First-principles data

| Crystal | Method | Remark | Segregation energy relative to the same defect in bulk MoSi₂ (negative = favourable) [eV] |
|---|---|---|---|
| diffusion of the interstitial N along the (114)[1-10] symmetric tilt grain boundary in C11b MoSi2 | PBEsol | not checked against measurements | -2.23 |